orthorhombic CsO4I in Pnma, (001) surface, 14.4 Å film
functional: HSE03+SOC
theoretical E_gap: 4.61 eV